Simulation summary

[r²SCAN] AgCu3Ni2AlSn in Pmm2, 1:1 superlattice: mean interatomic distance between aluminum and its 12 nearest neighbouring atoms = 2.660 Å